Simulation summary

## BaNi2H6 in P6/mmm
r²SCAN results
atomic volume: 9.9 Å^3/atom

## IBrCl in P21/c
r²SCAN results
principal component of the electric field gradient at the chlorine nucleus: 35.26 10²¹ V/m²
chlorine quadrupole asymmetry parameter: 0.10
NQR frequency ν(³⁵Cl): 34.88 MHz
³⁵Cl nuclear quadrupole coupling constant: 69.65 MHz

## KGeF3 in P2_1/m
HSE06+D3 results
calculated E_g^dir: 4.95 eV
density: 3.12 g/cm3
formation energy ΔE_cp relative to the most competing phases: 79 meV per atom

## Na2SrS2 in P-3m1
r2SCAN+rVV10 results
net magnetic moment μ: 0.00 μB/atom

## Ti3Ni16Ru4P6 in C2
r²SCAN results
density: 8.09 g/cm3
formation energy ΔE_cp relative to the most competing phases: 7 meV per atom
cohesive energy (E_coh): 5.17 eV/atom
D(E_F): 0.55 per eV per atom

## Ag2WS4 in I-42m
HSE06 results
calculated E_g^dir: 2.42 eV

## PbICl3 in C2/m
r²SCAN results
optical dielectric constant calculated with r2SCAN: 4.35

## PbNbS2 in P63/mmc
r2SCAN+rVV10 results
density: 6.97 g/cm3
formation energy ΔE_cp relative to the most competing phases: -32 meV per atom
cohesive energy (E_coh): 5.07 eV/atom
D(E_F): 0.27 per eV per atom

## SrTl5 in P-62m
r²SCAN results
net magnetic moment μ: 0.00 μB/atom

## Ba2Ge3Te in P2_1/m
r2SCAN+rVV10 results
E_f: -0.79 eV/atom

## Li2MgSnTe4 in I-42m
r2SCAN+rVV10 results
calculated Kane parameter E_p for the transition across the lowest direct bandgap: 2.31 eV
calculated offset of the absorption edge above E_g: 0.17 eV

## Sb2Se3 in P6_3mc
HSE06 with spin-orbit coupling results
calculated electronic band gap: 0.92 eV
experiment: Sb2Se3 (phase not stated): band gap 1.2 eV (direct, approximate)

## Ca4AsCl5 in R-3m
r²SCAN results
calculated Kane parameter E_p for the transition across the lowest direct bandgap: 2.09 eV

## NaTlBi2S4 in C2/m
r2SCAN+rVV10 results
density: 6.37 g/cm3
formation energy ΔE_cp relative to the most competing phases: 5 meV per atom
cohesive energy (E_coh): 3.30 eV/atom

## Fe6GeSi in Fm-3m
r²SCAN results
atomic volume: 12.0 Å^3/atom

## Sc2Se3 in Fddd
HSE06 results
E_f: -1.94 eV/atom

## WPt in P4/mmm
r²SCAN results
atomic volume: 15.3 Å^3/atom

## RaSe in Cmcm
r2SCAN+rVV10 results
density: 7.01 g/cm3
formation energy ΔE_cp relative to the most competing phases: 97 meV per atom
cohesive energy (E_coh): 4.34 eV/atom
experiment: RaSe (Fm-3m): density 6.43 g/cm³

## KBaSb2O6 in Fm-3m
r2SCAN+rVV10 results
net magnetic moment μ: 0.00 μB/atom

## Li6CaPb2O6 in R-3
r²SCAN results
hole effective mass in the heaviest direction: 7.78 mₑ
energy separation to the next band at the valence band maximum: 0.29 eV
minimum energy separation to the next conduction band for states near the CBM: 0.96 eV
closest approach in energy of the top valence band to the next lower band around the VBM: 0.12 eV

## Zn2Al in Cmmm
r²SCAN results
atomic volume: 15.0 Å^3/atom

## LuZnSi in P-6m2
PBEsol results
density: 8.28 g/cm3
D(E_F): 0.36 per eV per atom

## YPd2B2C in I4/mmm
isotropic Eliashberg theory in PBEsol results
superconducting T_c within the isotropic approximation to Eliashberg theory: 20.8 K
experiment: superconducting temperature 23 K

## Rb2AuICl6 in Cmmm
r2SCAN+rVV10 results
density: 3.49 g/cm3
formation energy ΔE_cp relative to the most competing phases: 78 meV per atom
cohesive energy (E_coh): 2.64 eV/atom

## RbZrSF3 in Pmma
r2SCAN+rVV10 results
atomic volume: 21.0 Å^3/atom

## NaZnN in P4/nmm
r²SCAN results
net magnetic moment μ: 0.00 μB/atom

## AcTe3S in P4/nmm
LDA results
E_f: -1.05 eV/atom

## Sr3Pb5TeBr14 in Imm2
HSE06+D3 results
net magnetic moment μ: 0.00 μB/atom

## β-B2O3 in Cmc21
r2SCAN, of the electrons alone, at long wavelengths results
n: 1.700
optical anisotropy Δn: 0.030
experiment: B2O3 (amorphous, glass): refractive index 1.447 (at 589 nm); B2O3 (hexagonal, P3121): size of the birefringence 0.033

## Li2CdSe2 in R3m
r²SCAN results
E_f: -1.14 eV/atom

## Li3Sr2Cu2N3 in Cmmm
r²SCAN results
atomic volume: 14.8 Å^3/atom

## LiPtSb in F-43m
r2SCAN+rVV10 results
E_f: -0.62 eV/atom